At the PET-MAD-S 1.6 (machine-learned potential) level, LaPo (space group No. 225) shows an elastic constant C11 of 126.7 GPa, an elastic constant C12 of 12.46 GPa and an elastic constant C44 of -2.69 GPa.
According to MACE-MPA-0+D3(BJ) (machine-learned potential), BiSbO₄ (space group No. 88) (remark: doubtful: the cell is unstable against strain in DFT) has an elastic constant C11 of 200.5 GPa, an elastic constant C12 of 149.7 GPa, an elastic constant C13 of 87.95 GPa, an elastic constant C33 of 161.2 GPa and an elastic constant C44 of 26.28 GPa.
According to PET-OMat-S (machine-learned potential), MgTi4Rh5 (space group P4/mmm) has an elastic constant C11 of 152.8 GPa, an elastic constant C12 of 182.0 GPa, an elastic constant C13 of 131.0 GPa, an elastic constant C33 of 193.9 GPa and an elastic constant C44 of 57.42 GPa.
According to DFT-r2SCAN, TiTa₅Ge₃ (space group No. 146) (remark: doubtful: the cell is unstable against strain in DFT) has an elastic constant C11 of 173.8 GPa, an elastic constant C12 of 143.3 GPa, an elastic constant C13 of 146.6 GPa, an elastic constant C33 of 262.1 GPa and an elastic constant C44 of 70.88 GPa.
At the DFT (LDA) level, KGaTe₂ (space group No. 122) (remark: doubtful: the cell is unstable against strain in DFT) shows an elastic constant C11 of 52.83 GPa, an elastic constant C12 of 22.04 GPa, an elastic constant C13 of 16.10 GPa, an elastic constant C33 of 18.57 GPa and an elastic constant C44 of 8.92 GPa.
At the PET-MAD-S 1.6 (machine-learned potential) level, HfRh6SiP3 (space group P-6) shows an elastic constant C11 of 320.3 GPa, an elastic constant C12 of 124.1 GPa, an elastic constant C13 of 132.7 GPa, an elastic constant C33 of 229.7 GPa and an elastic constant C44 of -62.37 GPa.
According to PET-MAD-S 1.6 (machine-learned potential), Ag₄Sn₂Se₅ (space group No. 166) has an elastic constant C11 of 62.04 GPa, an elastic constant C12 of 42.79 GPa, an elastic constant C13 of 41.85 GPa, an elastic constant C33 of 80.65 GPa and an elastic constant C44 of -1.70 GPa.
At the PET-OMAD-S (machine-learned potential) level, Ba2IrZnN (space group P4/mmm) shows an elastic constant C11 of 98.62 GPa, an elastic constant C12 of 14.96 GPa, an elastic constant C13 of 27.26 GPa, an elastic constant C33 of 279.8 GPa and an elastic constant C44 of 13.44 GPa.
According to DFT-r2SCAN, Ru₅Rh₃Co₄ (space group No. 156) (remark: doubtful) has an elastic constant C11 of 302.4 GPa, an elastic constant C12 of 343.3 GPa, an elastic constant C13 of 165.2 GPa, an elastic constant C33 of 464.2 GPa and an elastic constant C44 of 41.83 GPa.
At the DFT-PBEsol level, Sc₃Rh₂PdGa₃ (space group No. 189) shows an elastic constant C11 of 183.5 GPa, an elastic constant C12 of 112.2 GPa, an elastic constant C13 of 125.0 GPa, an elastic constant C33 of 100.7 GPa and an elastic constant C44 of 58.82 GPa.
At the SevenNet-l3i5 (machine-learned potential) level, CuSnSb (space group P3m1) shows an elastic constant C11 of 45.93 GPa, an elastic constant C12 of 31.98 GPa, an elastic constant C13 of 22.78 GPa, an elastic constant C33 of 48.72 GPa and an elastic constant C44 of -4.04 GPa.
According to DFT-PBEsol, SeO2 (space group P41212) (remark: doubtful: the cell is unstable against strain in DFT) has an elastic constant C11 of -462.3 GPa, an elastic constant C12 of 513.6 GPa, an elastic constant C13 of 14.13 GPa, an elastic constant C33 of 73.29 GPa and an elastic constant C44 of 21.77 GPa.
At the DFT-PBEsol level, Sr₂LaFeO₆ (space group No. 225) (remark: not the ground state) shows an elastic constant C11 of 265.1 GPa, an elastic constant C12 of 77.34 GPa and a largest spin moment on one atom of 2.408 μB.
According to DFT-PBEsol, YInV2O8 (space group I-4m2) (remark: doubtful: the cell is unstable against strain in DFT) has an elastic constant C11 of 250.7 GPa, an elastic constant C12 of 65.62 GPa, an elastic constant C13 of 102.4 GPa, an elastic constant C33 of 282.3 GPa and an elastic constant C44 of -73.75 GPa.
According to SevenNet-0 (machine-learned potential), Tl2MnSnCl6 (space group R-3) (remark: not the ground state) has an elastic constant C11 of 34.37 GPa, an elastic constant C12 of 35.44 GPa, an elastic constant C13 of 20.86 GPa, an elastic constant C33 of 33.50 GPa and an elastic constant C44 of -8.21 GPa.
According to SevenNet-0 (machine-learned potential), Rb5CuSb2 (space group R-3m) has an elastic constant C11 of 28.86 GPa, an elastic constant C12 of 13.37 GPa, an elastic constant C13 of 9.27 GPa, an elastic constant C33 of 30.65 GPa, an elastic constant C44 of -0.31 GPa and a highest zone-centre vibration of the computed cell of 235.9 cm⁻¹.